Calculated properties

orthorhombic ZnEuSrTe3 in Cmcm was studied in r2SCAN+rVV10, where its volume per atom equals 32.5 A^3/atom.
Y2Ir3PdGe4 in P-4m2 was studied in r2SCAN meta-GGA, where its volume per atom equals 17.9 A^3/atom.
Within r2SCAN meta-GGA, orthorhombic Cu4Mg3Ge4 in Immm is found to have a volume per atom of 16.0 A^3/atom.
Within r2SCAN meta-GGA, orthorhombic TlKSeO4 in Cmcm is found to have a volume per atom of 18.7 A^3/atom.
LaY5Au6 in Cmmm was studied in r2SCAN meta-GGA, where its volume per atom equals 23.7 A^3/atom.
triclinic AuSeO4 in P-1 was studied in r2SCAN+rVV10, where its volume per atom equals 15.3 A^3/atom.
triclinic Mo2U4Na3CsO20 in P-1 was studied in r2SCAN meta-GGA, where its volume per atom equals 16.4 A^3/atom.
BaCa2LaPd in P4/mmm was studied in r2SCAN meta-GGA, where its volume per atom equals 39.6 A^3/atom.
monoclinic Cs5IF4 in C2/m was studied in r2SCAN+rVV10, where its volume per atom equals 32.1 A^3/atom.
Within r2SCAN+rVV10, monoclinic Tl8I4Br3F in C2/m is found to have a volume per atom of 36.7 A^3/atom.
hexagonal Mn12Sr2P7 in P-6 was studied in r2SCAN meta-GGA, where its volume per atom equals 15.2 A^3/atom.
hexagonal MoW3Te4Se4 in P-6m2 was studied in r2SCAN+rVV10, where its volume per atom equals 23.0 A^3/atom.
tetragonal InLa2Si2 in P4/mbm was studied in r2SCAN meta-GGA, where its volume per atom equals 25.6 A^3/atom.
Within r2SCAN meta-GGA, Hf2Pt3Au in P4mm is found to have a volume per atom of 17.4 A^3/atom.
tetragonal Ba8As5Br in I-4 was studied in r2SCAN+rVV10, where its volume per atom equals 35.1 A^3/atom.
orthorhombic Cu5Pd7La in Imm2 was studied in r2SCAN meta-GGA, where its volume per atom equals 14.9 A^3/atom.
Within r2SCAN+rVV10, Mo2Te3S in P3m1 is found to have a volume per atom of 23.5 A^3/atom.
Mo3Cr5 in Cmmm was studied in r2SCAN meta-GGA, where its volume per atom equals 13.6 A^3/atom.
Within r2SCAN+rVV10, triclinic C36H29N3O8 in P1 is found to have a volume per atom of 9.4 A^3/atom.
orthorhombic NpRb2CsO5 in Immm was studied in r2SCAN meta-GGA, where its volume per atom equals 20.6 A^3/atom.
Within r2SCAN meta-GGA, monoclinic PtNi6 in C2/m is found to have a volume per atom of 11.4 A^3/atom.
Within r2SCAN meta-GGA, tetragonal ZnZr2Sc3 in P4/mmm is found to have a volume per atom of 22.0 A^3/atom.
tetragonal FeMnYB2 in I-4m2 was studied in r2SCAN meta-GGA, where its volume per atom equals 12.3 A^3/atom.
monoclinic Bi6AgIr in C2/m was studied in r2SCAN+rVV10, where its volume per atom equals 30.3 A^3/atom.